First-principles data

Task: estimate the PET-MAD-S 1.6 (machine-learned potential) result for AlGaPSb in Pmc2₁.
Answer: enthalpy of formation -0.4 eV per atom

Q: What does LDA give for CoFe₂ in P3̄m1?
A: The enthalpy of formation is 0.0 eV per atom.